| compound | space group | case | method | energy relative to the unstrained structure [meV atom⁻¹] | ⟨σ∥⟩ (tension positive) [GPa] |
|---|---|---|---|---|---|
| Ge₇Si₅ | Cm, no. 8 | -3.6% biaxial strain in the (001) plane | GFN1-xTB (tight binding) | 25.87 | -5.032 |